First-principles data

At the harmonic transition-state theory on rev-vdW-DF2 level, the decomposition of *CH₃OH to *CH₃ and *OH over ScSi(010) terminated by both Sc and Si (lattice constants c < a < b) (remark: this method missed its lab check on barriers) shows a reactive sticking coefficient at 300 °C (log10) of -1.8.
At the LAK on r2SCAN geometries level, an In atom (bonded to 6 O; 3.58 Å from the defect) at an O vacancy holding one H (charge -1; as H on metal; the missing O was bonded to 1 In, 1 Ga and 1 Zn; nearest metals Ga at 1.7 Å, Zn at 1.9 Å, Zn at 2.9 Å, In at 3.2 Å and In at 3.6 Å) in low-density amorphous InGaZnO₄ (5.24 g/cm³) (remark: such values missed their lab check, which had only other elements; a learned potential made the glass; it may ionize in a larger cell; metals trap two of the electrons, and in HSE06 such forms are almost never as stable as charge +1; the sign means little, as η is near 1) shows an indium-115 quadrupolar coupling C_Q of -179 MHz.
At the rev-vdW-DF2 level, an ordered monolayer of the alcohol C12H26O (R-OH → RO* + H*, R = dodecyl, H* on a surface anion) on bare (001)-oriented monoclinic HfO₂ surface (Γ = 3.79 molecules nm⁻², 1/cell) (remark: this kind of calculation missed its lab check; such changes were mostly too negative) shows a work function shift relative to the uncoated surface, from the vacuum potential step in the absence of band bending of -1.54 eV.
According to r2SCAN+rVV10, wurtzite AlN with Ca on 8.33% of the cation sites and Si on 8.33% of the cation sites ((0001) film at -3% biaxial strain, one quasi-random Al40Ca4Si4N48 cell, single domain) (remark: not checked against measurements) has a stiffness coefficient C11 of 404 GPa, a stiffness coefficient C12 of 170 GPa, a stiffness coefficient C13 of 117 GPa, a stiffness coefficient C33 of 408 GPa and a stiffness coefficient C44 of 89 GPa.
At the r²SCAN level, interstitial germanium (Geᵢ) diffusion in AlN (path: the lowest for long-range travel within one plane, charge 0) (remark: not checked against measurements) shows a barrier height for migration of 1.12 eV.
According to HSE06-D3(BJ)//r2SCAN+rVV10 with a CCSD(T) cluster correction, the reaction H2Se(g) → SeH* + H* (dissociative adsorption) at two bonded surface atoms (bare Si and bare Si) on otherwise H-passivated Si(110) surface (surface supercell of 1.25 nm²) (remark: r2SCAN+rVV10 missed its lab check on barriers) has an Ea from the adsorbed state of 0.13 eV, a saddle-point energy relative to the separated reactants of -0.68 eV and a reverse activation barrier Ea(rev) of 2.25 eV.
At the LAK on r2SCAN geometries level, a Ga atom (neighbours O at 1.82, 1.86 and 1.90 Å; nearest metal Ga at 2.94 Å; 4.78 Å from the defect) with the most spin in its sphere at an O vacancy holding one H (charge 0; as H on metal; the missing O was bonded to 3 Ga; nearest metals Ga at 1.8 Å, Ga at 1.8 Å, Ga at 1.9 Å, Ga at 3.1 Å and Ga at 3.7 Å) in amorphous Ga₂O₃ (remark: a learned potential made the glass; this form is never the stable one in HSE06) shows a l = 0 component of the spin population in the atom's PAW augmentation sphere of 0.128 electrons, a p-projected spin density integrated over the atomic PAW sphere of 0.118 electrons and a d contribution to the atomic spin moment inside the PAW sphere of 0.007 electrons.
According to binary-encounter-Bethe (BEB) theory on Hartree-Fock orbitals with an ωB97M-V threshold, gaseous CuCp(OH2) (name: aqua(cyclopentadienyl)copper) (remark: not checked against measurements; Hartree-Fock's electronic state may differ from DFT's) has a total ionisation cross section σ_ion for 8 eV electrons of 0.476 Å², a total ionisation cross section σ_ion for 10 eV electrons of 1.43 Å², a total ionisation cross section σ_ion for 12 eV electrons of 2.25 Å², a total ionisation cross section σ_ion for 15 eV electrons of 3.75 Å², a total ionisation cross section σ_ion for 20 eV electrons of 6.62 Å² and a total ionisation cross section σ_ion for 30 eV electrons of 11.3 Å².
At the ωB97X-D3(BJ) level, the transition state of the gas-phase silylation GeH4 + SiH4 → GeH3SiH3 + H2 (singlet path) shows a magnitude of the imaginary wavenumber of 1657 cm⁻¹, an internuclear distance R(Ge–H) of the additional bond between the two reactant fragments of 3.03 Å, a MBO of the extra Ge–H bond between the two reactants of 0.13, an internuclear distance R(H–Si) of the additional bond between the two reactant fragments of 1.63 Å, a MBO of the extra H–Si bond between the two reactants of 0.42 and a Hirshfeld charge of the first reactant fragment of 0.06 e.
At the ωB97M-V//ωB97X-D3(BJ) level, the gas-phase dissociation SiF3Cl⁺ → SiF3⁺ + Cl (remark: not checked against measurements) shows a dissociation energy at 0 K of 1.54 eV.
According to r2SCAN+rVV10//rev-vdW-DF2, the NO adsorbate on a Ni/Si-terminated NiSi(010) slab (bulk axes b < a < c) (remark: the same calculation in rev-vdW-DF2 missed its lab check on binding energies) has an adsorption Gibbs free energy ΔG_ads(T, p) at T = 200 °C and p = 10 Pa, harmonic approximation of -1.49 eV, an adsorption Gibbs free energy ΔG_ads(T, p) at T = 300 °C and p = 10 Pa, harmonic approximation of -1.23 eV and an adsorption Gibbs free energy ΔG_ads(T, p) at T = 400 °C and p = 10 Pa, harmonic approximation of -0.97 eV.
At the transition-state theory on rev-vdW-DF2//r2SCAN+rVV10 (no better than guessing on published processes) level, the initial uptake of (cyclopentadienyl)trimethoxohafnium with no inhibitor on Si(100)-(2×1), with one H on each dimer atom versus amorphous SiO2 with 4.1 OH per nm² (precursor at 10 Pa) (remark: this method missed its lab check on sticking probabilities; first steps on ideal surfaces, not a film's selectivity; one patch of a glass that a learned potential made; the limits are for a further step that takes 1 s or no time; the slab has a lower form; this approach missed its lab check on selectivity) shows a lower-bound log10 uptake selectivity (rate on H-terminated Si over rate on SiO₂) at 150 °C of -16.6, a lower-bound log10 uptake selectivity (rate on H-terminated Si over rate on SiO₂) at 250 °C of -14.6, a lower-bound log10 uptake selectivity (rate on H-terminated Si over rate on SiO₂) at 350 °C of -12.2, an upper limit at 150 °C of log10(uptake rate on H-terminated Si / uptake rate on SiO₂) of -10.8, an upper limit at 250 °C of log10(uptake rate on H-terminated Si / uptake rate on SiO₂) of -10.0 and an upper limit at 350 °C of log10(uptake rate on H-terminated Si / uptake rate on SiO₂) of -8.3.
According to PBEsol (partly with r2SCAN force constants) + T-matrix and Boltzmann transport, the Sn(B) defect in zinc blende BN (defects of charge +1 at 1 × 10²⁰ cm⁻³, no scattering by free electrons or holes) (remark: the same calculation in r2SCAN missed its lab check on dopants that give free carriers; the defect's scattering is probably a little low; from a small supercell, whose images affect the defect strongly) has a κph at 300 K for a 20 nm phonon-boundary scattering length of 57.7 W/mK, a κph at 300 K for a 100 nm phonon-boundary scattering length of 140 W/mK and a κph at 300 K for a 1000 nm phonon-boundary scattering length of 228 W/mK.
At the r²SCAN level, a Zn atom (bonded to 3 O; to 4 O without the defect; 2.19 Å from the defect) at an O vacancy (charge 0; the missing O was bonded to 4 Zn; nearest metals Zn at 1.5 Å, Zn at 1.9 Å, Zn at 2.2 Å, Zn at 2.3 Å and Zn at 3.3 Å) in indium zinc oxide (amorphous, 1 In per 3 Zn) (remark: not checked against measurements; a learned potential made the glass; includes a lasting rearrangement of the glass; with the core hole its sign may differ) shows a Zn 1s binding energy shift without final-state effects, relative to the Zn average in the defect-free film of 0.59 eV and a Zn 1s binding energy shift in the initial-state approximation, relative to the same atom without the defect of 0.67 eV.
According to ωB97M-V without VV10//ωB97X-D3(BJ), gaseous Rh(dmae) (name: (2-dimethylaminoethoxo)rhodium) (remark: not checked against measurements; a ground state's spin is unsure; spin-contaminated) has a mean electronic polarisability at zero frequency of 14.6 Å³.
According to rev-vdW-DF2 on r2SCAN+rVV10 geometries, one CO molecule in amorphous SiCN:H with a hydrogen content of 39 at.% (simulation cell Si₃₆N₂₂C₂₈H₅₄) (at the minimum-energy site of one simulation cell, centre 2.79 Å from the closest atom of the guest-free glass, closest contact C···H = 2.69 Å) (remark: not checked against measurements; the glass is a bond-switching model; for the intact gas, which may also react with the glass) has an insertion energy (from the gas phase, negative when bound) of -0.29 eV.
At the HSE06 on r2SCAN geometries level, an O atom (bonded to 4 Zn; 2.56 Å from the defect) at an O vacancy holding one H (charge +1; as H on metal; the missing O was bonded to 1 In, 1 Ga and 2 Zn; nearest metals Zn at 1.6 Å, In at 2.0 Å, Ga at 2.5 Å, Zn at 3.1 Å and Zn at 3.3 Å) in amorphous In-Ga-Zn-O (In:Ga:Zn = 1:1:2) (remark: such values missed their lab check; a learned potential made the glass; includes a lasting rearrangement of the glass) shows a ¹⁷O quadrupolar coupling constant C_Q of -1.94 MHz.
At the harmonic transition-state theory on RPBE//rev-vdW-DF2 level, the conversion of Ta(NH₃)Cl* to Ta(HCl)(NH₂)* on N-terminated ε-TaN(101̄1) (remark: only an estimate, as no saddle converged) shows a log10 of the forward rate constant in s⁻¹ at 200 °C of -4.3, a log10 of the forward rate constant in s⁻¹ at 300 °C of -1.4, a log10 of the forward rate constant in s⁻¹ at 400 °C of 0.7 and a decadic logarithm of the backward rate coefficient in s⁻¹ at 300 °C of 12.5.
According to ωB97M-V//ωB97X-D3(BJ), gaseous HfF(NMe2)2 (name: bis(dimethylamido)fluorohafnium) (remark: not checked against measurements) has an ionization energy without geometry relaxation of 6.14 eV, an adiabatic IP of 5.96 eV, a vertical first electron affinity of 0.31 eV, an adiabatic electron affinity (EA_a) of 0.37 eV and a vertical detachment energy of the anion of 0.48 eV.
According to r²SCAN, the Rh(Ti) defect in orthorhombic TiSi₂ (Fddd) (rich limits from the elemental reference phases or the onset of spontaneous vacancy formation, neglecting secondary compound phases) (remark: not checked against measurements) has a Rh impurity formation energy in the Ti-rich limit, referenced to bulk Rh of 0.64 eV and a Rh impurity formation energy in the Si-rich limit, referenced to bulk Rh of -0.95 eV.
According to ωB97M-V//ωB97X-D3(BJ), gaseous Mo(CF3)Cl5 (name: pentachloro(trifluoromethyl)molybdenum) (remark: not checked against measurements; far from the other functionals) has an adiabatic electron affinity (EA_a) of 4.81 eV and a vertical detachment energy of the anion of 4.98 eV.
At the ωB97X-D3(BJ) level, gaseous NbF2Cl3 (name: trichlorodifluoroniobium) shows a zero-point vibrational energy of 0.236 eV, a lowest harmonic frequency of 68 cm⁻¹ and a max. harmonic vib. freq. of 697 cm⁻¹.
According to rev-vdW-DF2, scission of surface-bound Ru(CO)₄ into surface-bound Ru(CO)₃ and CO on Ru(0001) predosed with H to 3.9 atoms/nm² (A = 1.02 nm²) (remark: this method missed its lab check on clean surfaces' barriers; the search may have missed a lower arrangement of the layer; an earlier saddle may be higher; the clean surface's value is doubtful) has a TS energy shift, covered minus clean surface, gas-referenced of 0.13 eV.
At the PBEsol + Boltzmann transport with a constant mean free path level, La2Ni2In (Pbam) (r2SCAN structure, axes c < a < b) (remark: the same calculation in r2SCAN missed its lab check; so anisotropic that a polycrystal's value can lie far from the mean) shows an ordinary low-field Hall coefficient RH for B ∥ a at 295 K (negative for electrons) of 0.594 ×10⁻¹⁰ m³/C, a weak-field ordinary Hall coefficient at 295 K with the magnetic field along the b axis of -0.871 ×10⁻¹⁰ m³/C, an ordinary weak-field Hall coefficient at 295 K with the field along the c axis (negative for electron-like carriers) of -10.7 ×10⁻¹⁰ m³/C and a directional mean of the ordinary Hall coefficient for ωcτ ≪ 1 at 295 K (RH < 0 for electrons) of -3.66 ×10⁻¹⁰ m³/C.